Calculations on Cs2Pd3Se4 (space group Fmmm) with HSEsol yield a formation energy of -0.9 eV per atom.
With DFT (PBE), we obtain for Cs4RbGdSe4 (space group Pmmn, #59) a formation energy of -1.3 eV per atom.
With r2SCAN+rVV10, we obtain for BaCa2Br6 (space group I-42m) a formation energy of -2.3 eV per atom.
With r2SCAN+rVV10, we obtain for Ba(OH)2·H2O (space group Cm, #8) a density of 3.70 g/cm³, an energy above competing phases of 46 meV/atom and a cohesive energy of 4.13 eV/atom. Experiment gives Ba(OH)2(H2O) (phase not stated) a density of 3.743 g/cm³ (298 K).